Within a mean-field microkinetic model on RPBE//rev-vdW-DF2 (worse than guessing on published processes), thermal atomic layer deposition of Rh on Rh(211) using Rh(CH2CHCH2)(CO)2, O3 and H2, pulsed in that order (doses: 10 Pa for 2 s then 100 Pa for 10 s then 100 Pa for 10 s, with 5 s purges) (remark: this model missed its lab check; every site acts as a step edge in the model; the precursor already loosens a ligand as it lands; the model has no sink for the precursor's carbon, so any that stays limits growth; self-limited growth) is found to have a net GPC (Rh, 100 °C) of 1.0 atoms/nm².